According to r2SCAN+rVV10, ScGeSbS4 in R3m has an energy of formation of -0.95 eV per atom. At the GW (G0W0@HSE06) level, elemental chlorine in Cmce (+2.25% uniaxial strain along [100], other dimensions held) shows a computed smallest direct gap of 7.063 eV. According to PBEsol, AgAlSiS4 in C2 has a hole mass (harmonic mean over directions) of 0.887 m_e. According to r²SCAN, Ni2AgSb in P4/mmm has a density of 9.866 g/cm³, a mean distance to the nearest neighbour of 2.674 Å, a lattice constant a of 4.200 Å, a lattice constant c of 3.310 Å and a mean distance from the Ni site to its 8 nearest neighbours of 2.674 Å. According to HSE06, MnRuRhGa in R3m has a net moment of 0.00 μB per atom. At the MACE-MPA-0 (machine-learned potential) level, MoIrCo5Al in Amm2 shows an energy of formation of -0.14 eV per atom. At the PET-OMat-S (machine-learned potential) level, HfFe4Co in F-43m shows a shear modulus (Hill average) of 66.57 GPa, a Young's modulus (Hill average) of 174.9 GPa, an elastic constant C11 of 227.8 GPa, an elastic constant C12 of 120.8 GPa, an elastic constant C44 of 77.03 GPa and a Poisson's ratio (Hill average) of 0.314. According to PBEsol+DMFT, Cr3Si-type Mo3Sn has a largest lasting moment of a d shell in the paramagnet of 0.064 μB, a largest instantaneous moment of a d shell of 1.768 μB and a mass enhancement of the quasiparticles of 1.123. At the PBEsol level, magnesium metaborate in I4/m shows a mean electron mass of 0.60 electron masses. According to PBEsol, Rb2LiCrI6 in P-3m1 (-0.75% biaxial strain in the (0001) plane) has a volume of 36.5 Å³ per atom. According to HSEsol, Al2PoTe2 in Imm2 has a computed band gap of 1.12 eV. At the r²SCAN level, In2AlN3 in P3m1 shows a volume of 13.8 Å³ per atom. At the r²SCAN level, Ir2Mo2Si3Ge in P4mm shows an energy of formation of -0.14 eV per atom. At the SevenNet-0 (machine-learned potential) level, Ca2ZrPbO6 in P21/c shows a volume of 13.7 Å³ per atom. At the r²SCAN level, LaSc3Se6 in Imm2 shows a computed smallest direct gap of 0.999 eV. At the PBEsol level, K2TeCl4I2 in I4/m shows a volume of 33.6 Å³ per atom. According to HSE06, VZnCd2Al3 in C2/m has a computed band gap of 0.00 eV. According to SevenNet-0 (machine-learned potential), PdTa2O6 in P-421m has a volume of 12.3 Å³ per atom. According to r2SCAN+rVV10, Cd3STe2 in Imm2 (-2% biaxial strain in the (001) plane) (remark: doubtful) has a hole mass (harmonic mean over directions) of 0.223 m_e. According to PET-OMat-S (machine-learned potential), Nb5Ag3 in Cmm2 has a lowest optical phonon at the zone centre (negative if imaginary) of 10.06 cm⁻¹. According to GAM, Sc5Bi4Te in Immm has a density of states within about 0.2 eV of the Fermi level of 0.347 states/eV per atom. According to MS2, Ba3TiO5 in P-43m has a hole mass (harmonic mean over directions) of 1.095 m_e. According to LAK, Cd2Sn2ZnSe5 in R3m has a density of states within about 0.2 eV of the Fermi level of 0.060 states/eV per atom. At the r2SCAN+SOC level, CaInSn in P63/mmc shows a computed band gap of 0.00 eV. At the mTASK level, MgCr3VS8 in R3m shows a net moment of 0.69 μB per atom. According to AFQMC, carbon dioxide in P42/mnm (started as P41212) has a cohesive energy of 5.698 eV/atom. At the MACE-MPA-0 (machine-learned potential) level, AuAgPd2In in R3m (remark: without LO-TO splitting) shows a top optical phonon of 175 cm⁻¹. According to LDA, FeSn2 in Fddd (remark: doubtful: it includes the strain energy of another functional's geometry) has an energy of formation of 0.09 eV per atom. At the HSE06+D3(BJ) level, NbPt4Se8Te2 in P3m1 (+0.8% biaxial strain in the (0001) plane) shows a density of states within about 0.4 eV of the Fermi level of 0.245 states/eV per atom. At the SCAN+rVV10 level, Pb2Sn2HgS5 in Cm (+1% biaxial strain in the (001) plane) shows a mean electron mass of 0.33 electron masses. At the r²SCAN level, TaIrGe in P-42m shows a volume of 18.3 Å³ per atom. According to HSE06+D3, Hf3ZrS8 in P2/m has a density of 5.237 g/cm³ and a mean distance to the nearest neighbour of 2.535 Å.